Computed values

- LaPrSc₂Pt₄Ge₄ (space group C2/m, monoclinic): GGA-PBEsol formation energy -1.11 eV/atom
- MnNi₄Si₂Ge₄ (space group I4̄2m, tetragonal): r2SCAN meta-GGA formation energy -0.13 eV/atom
- RuPt₈ (space group I4/mmm, tetragonal): vdW-DF2 formation energy 0.02 eV/atom
- Ag₃Cu₄ (space group I4/mmm, tetragonal): MACE-MPA-0 (machine-learned potential) formation energy 0.05 eV/atom
- In₄GaPSb₄ (space group Cm, monoclinic): PET-OMat-S+D3(BJ) (machine-learned potential) formation energy -0.06 eV/atom
- Sc₄In₄Te₇Se (space group R3m, rhombohedral): MACE-MPA-0 (machine-learned potential) formation energy -0.91 eV/atom
- NiAsS (space group Pca21): r2SCAN+rVV10 formation energy -0.44 eV/atom
- HfTiSi₄ (space group F222, orthorhombic): GGA-PBEsol formation energy -0.62 eV/atom
- W₆Nb₃Mo₃Pt₄ (space group Fmm2, orthorhombic): r2SCAN meta-GGA (remark: doubtful: it includes the strain energy of another functional's geometry) formation energy -0.06 eV/atom
- CoAsP (space group P21/c): AM05 (remark: doubtful: it includes the strain energy of another functional's geometry) formation energy -0.51 eV/atom
- Hf₃PtS₈ (space group P2/m, monoclinic): HSE06+D3(BJ) (remark: doubtful: it includes the strain energy of another functional's geometry) formation energy -1.50 eV/atom
- InGaAl₃P₅ (space group Imm2, orthorhombic): r2SCAN+D4 formation energy -0.61 eV/atom